rSCAN predicts that Al$_5$P$_3$As$_2$ (space group Imm2) (remark: doubtful) has an effective mass of electrons of 0.33 m0.

DFT (PBEsol) predicts that GeC$_2$Si$_3$N$_8$ (space group Pm) has an effective mass of electrons of 0.50 m0.